Computed values

| crystal | system | functional | result |
|---|---|---|---|
| β-trisilicon tetranitride | nitrogen self-interstitial (N$_{\mathrm{i}}$), charge +2, spin 1/2, about Cs symmetry, nucleus: Si with 4 N at 1.67 to 1.74 Å, 1.74 Å from the atom with the most spin | hybrid DFT (HSE06) | net spin within the atom's Voronoi cell -0.002 electrons; site-projected net spin of s character (PAW sphere) -0.001 electrons; site-projected net spin of p character (PAW sphere) -0.005 electrons |
| gaseous PdH⁺ | singlet, cation of: palladium monohydride | ωB97X-D3(BJ) | zero-point energy E$_{ZP}$ 0.149 eV; harm. freq. 2402 cm-1 |